Simulation summary

compound  space group  theory  result  experiment
rutile TiO2  -  DFT (r2SCAN)  ρ 4.25 g/cm^3; signed distance to the hull of all other phases (positive above) 14 meV per atom; atomization energy per atom 6.77 eV/atom  density = 4.1 g/cm³ (rutile, powder), cohesive energy = 6.6 eV per atom (rutile)
TbFe4Al8  I4/mmm  DFT (r2SCAN)  ρ 5.23 g/cm^3; signed distance to the hull of all other phases (positive above) -27 meV per atom; total DOS at the Fermi energy 0.48 per eV per atom  -
In4Se3  Pnnm  r2SCAN+rVV10  ρ 5.95 g/cm^3; signed distance to the hull of all other phases (positive above) 8 meV per atom; atomization energy per atom 3.21 eV/atom  -
Zr3C2N  Immm  DFT (r2SCAN)  ρ 6.77 g/cm^3; atomization energy per atom 7.55 eV/atom; total DOS at the Fermi energy 0.198 per eV per atom  -
RbPrCdTe3  Cmcm  r2SCAN+rVV10  ρ 5.43 g/cm^3; signed distance to the hull of all other phases (positive above) -1 meV per atom  -
SmPO4  P6_422  r2SCAN+rVV10  ρ 4.57 g/cm^3; signed distance to the hull of all other phases (positive above) 56 meV per atom  -
Mo8O15  Pmm2  r2SCAN+U  ρ 6.02 g/cm^3; total DOS at the Fermi energy 0.131 per eV per atom  -
Ca3SnSe4  R-3m  r2SCAN+rVV10  ρ 4.38 g/cm^3; atomization energy per atom 4.45 eV/atom  -
CaB2O4(I)  -  DFT (r2SCAN)  ρ 2.71 g/cm^3; signed distance to the hull of all other phases (positive above) 22 meV per atom; atomization energy per atom 6.60 eV/atom  density = 2.702 g/cm³ (I)
Ti2NbGa  Cmcm  DFT (r2SCAN)  ρ 6.55 g/cm^3; signed distance to the hull of all other phases (positive above) -7 meV per atom; atomization energy per atom 5.02 eV/atom; total DOS at the Fermi energy 0.78 per eV per atom  -
AuInO2  R-3m  DFT (r2SCAN)  ρ 9.68 g/cm^3; atomization energy per atom 4.05 eV/atom  -
HfTaC2  R-3m  DFT (r2SCAN)  ρ 13.55 g/cm^3; signed distance to the hull of all other phases (positive above) 19 meV per atom; atomization energy per atom 8.30 eV/atom; total DOS at the Fermi energy 0.20 per eV per atom  Ta0.5Hf0.5C (alloy, rock salt, Fm-3m): density = 13.6 g/cm³ (X-ray diffraction)